Compound	Space group	Theory	Result
La9In3C2	P-3m1	r2SCAN meta-GGA	bulk modulus B 44 GPa
NPbTi3	Cmcm, orthorhombic	r2SCAN meta-GGA	magnetic moment per atom 0.00 μB/atom